Simulation summary

tetragonal Mg$_{2}$LaZn$_{4}$ (I4/mmm) was studied in WC, where its N(E) within ~0.2 eV of E$_{F}$ equals 0.458 states/eV per atom.